Bi2Cu2InO4S2 [I4/mmm, No. 139] by r2SCAN+rVV10 -> permittivity at 633 nm (ε1) 7.0, permittivity at 633 nm (ε2) 1.2
Ga4Ir3La2Rh [P-4m2, No. 115] by r2SCAN -> states at the Fermi level 0.41 per eV per atom
RuB [I41md], 99Ru Mössbauer spectrum by r2SCAN -> isomer shift against Ru metal (Ru) -0.21 mm/s, quadrupole coupling (Ru) -0.28 mm/s, field gradient Vzz (Ru) -3.65 ×10²¹ V/m², field gradient's asymmetry (Ru) 0.91
Li2NpS4Tl2 [C2/m, No. 12] by r2SCAN -> net moment 0.3 μB/atom
lead bromochloride [R-3m, No. 166] by r2SCAN+rVV10 -> mean Bader charge (Pb) 1.27 e, mean Bader charge (Br) -0.59 e, mean Bader charge (Cl) -0.67 e
Ga5Pt3Sr2 [Ibam, No. 72] by r2SCAN -> energy of formation -0.9 eV/atom
Cl7Hg2K3 [I4/mmm, No. 139] by r2SCAN+rVV10 -> mean Bader charge (K) 0.89 e, mean Bader charge (Hg) 0.94 e, mean Bader charge (Cl) -0.65 e
Co3Ir2Ni4 [C2/m, No. 12] by r2SCAN -> net moment 1.2 μB/atom